Calculated properties

compound; space group; system; functional; result
Sr2Bi2ZnTi3O12; R3; -; r2SCAN; enthalpy of formation -2.69 eV per atom
antiperovskite Mn₃CuN; -; -; r2SCAN; B_0 133 GPa
orthorhombic Cd1 Ni1 O6 Pd2; Cmmm; temperature: 300; Boltzmann equation in PET-MAD, on a structure that the potential relaxed and DFT didn't; "isotropic average of the lattice thermal conductivity κ_l at room temperature from MLP-based BTE calculations 25.54 W/(m·K); κ_L along the highest-κ_L direction (BTE, MLIP, 300 K) 30.33 W/(m·K); smallest principal value of the MLIP-based BTE lattice thermal conductivity tensor at room temperature 21.90 W/(m·K); lattice thermal conductivity anisotropy ratio κ_max/κ_min at room temperature (BTE, machine-learned potential) 1.39; average isotopically pure lattice thermal conductivity at room temperature (BTE, machine-learning potential) 26.35 W/(m·K); average fractional linewidth Γ/ω at room temperature from the phonon BTE with an ML potential 0.85 %"
rhombohedral Ag1 Ba4 Hg1 Sb1 Sn1; R3m; -; HSE06; theoretical direct gap E_g^dir 0.41 eV
cubic Ga4 O11 V2; P2₁3; -; r2SCAN; atomic volume 14.3 Å^3/atom
Al2BiAs; I-42d; -; AMSET without the carriers' screening of phonons (r2SCAN's bands fitted to HSE06's, with spin-orbit coupling); "hole mobility at 600 K (AMSET) 98 cm² V⁻¹ s⁻¹; thermoelectric power from AMSET for 10¹⁹ holes/cm³ at 600 K 357 uV/K; AMSET hole mobility along the second-best axis at 600 K 91 cm² V⁻¹ s⁻¹; polar optical phonon scattering rate of holes in the pure crystal at 600 K 30.4 per ps; polar optical phonon (POP) fraction of intrinsic hole scattering at 600 K 86 %; hole conductivity σ_p from AMSET (10¹⁹ holes/cm³, 600 K) 101 S/cm"
zinc-blende GeC; F-43m; temperature: 300; r2SCAN+rVV10; "largest eigenvalue of κ_lat (r2SCAN, phonon BTE, T = 300 K) 290.98 W/(m·K); isotopically pure average lattice thermal conductivity at room temperature (r2SCAN, BTE) 1184.32 W/(m·K); 4-phonon to total scattering rate ratio for heat-carrying modes (phonon BTE, r2SCAN, 300 K) 1.9 %; cutoff MFP giving half of the total lattice thermal conductivity at room temperature by the BTE with the r2SCAN meta-GGA 429.6 nm; a-axis lattice thermal conductivity at room temperature (r2SCAN, phonon BTE) 290.98 W/(m·K); BTE-calculated b-direction phonon thermal conductivity κ_ph at room temperature in r2SCAN 290.98 W/(m·K)"
orthorhombic B5 Be1 Nb1 Zr2; Amm2; -; r2SCAN; "unscreened plasma frequency ω_p from the r²SCAN functional 3.47 eV; r2SCAN square-wire resistivity ρ (w = 8 nm, T = 300 K) 38.6 uOhm cm; electrical resistivity due to phonon scattering at 77 K, calculated with Ziman's formula and the r2SCAN functional 0.59 uOhm cm; r2SCAN Drude scattering time τ at room temperature 42.6 fs; r2SCAN phonon-limited TCR at room temperature 0.488 % per K; ratio of the largest to the smallest principal resistivity calculated with r2SCAN 1.43"